DFT results

## cubic BaBi$_3$ (Pm$\bar{3}$m, #221)
r2SCAN+rVV10 results
shear modulus: 18 GPa
Young's modulus: 48 GPa